Computed values

- 2H-TaLiSe2 in P63/mmc, temperature: 300, bands: hse06, carriers: holes, doping: 19: r2SCAN's bands fitted to HSE06's (with spin-orbit coupling) energy gap E_g of the band structure used, at the HSE06+SOC level 0.99 eV
- YGeSbTe4 in P21/m: r2SCAN's bands fitted to HSE06's (with spin-orbit coupling) energy gap E_g of the band structure used, at the HSE06+SOC level 0.82 eV
- AgCuAsP3 in P21/c: r2SCAN's bands fitted to HSE06's (with spin-orbit coupling) energy gap E_g of the band structure used, at the HSE06+SOC level 1.00 eV
- Nb3BiSbTe5 in Fmm2, temperature: 600, bands: hse06, carriers: holes, doping: 19: r2SCAN's bands fitted to HSE06's (with spin-orbit coupling) energy gap E_g of the band structure used, at the HSE06+SOC level 0.95 eV